First-principles data

A (0001)-oriented surface of InGaO$_3$ (R-3, no. 148) (slab thickness = 18.8 Å) was studied in PBE+D3(BJ), where its electron affinity equals 4.5 eV.